First-principles data

Task: estimate the B3LYP-D4/C-PCM result for the first intermediate in the aqueous cleavage of the Ge-O bond of Ge(OH)3-OSiH3 (a cluster model of SiGe's oxide) by acid hydrolysis with H3O⁺ (4 further explicit waters, etchant at 1 mol/L, associative path; at this point: adduct).
Answer: Ge-O distance (bond to the leaving group) 1.841 Å